Simulation summary

Task: estimate the r2SCAN+rVV10 result for TiMoAl6 (space group C2/m).
Answer: density of states within about 0.4 eV of the Fermi energy 0.249 states/eV per atom

Q: What does PBE+D4 give for a tellurium-on-phosphorus substitution (next to 1 Al and 3 In) in AlIn2P2Sb (space group P3m1) (1 of 8 replaced)?
A: The density of states within about 0.4 eV of the Fermi energy is 0.180 states/eV per atom.

Task: estimate the DFT (PBE) result for Co3W (space group Pm-3m).
Answer: density of states within about 0.4 eV of the Fermi energy 0.791 states/eV per atom, degree of spin polarisation around E_F -11.39 % and maximum site-projected spin moment 0.315 μB

Q: What does DFT (r2SCAN) give for Al5Ga7C3 (space group P1)?
A: The density of states within about 0.4 eV of the Fermi energy is 0.217 states/eV per atom.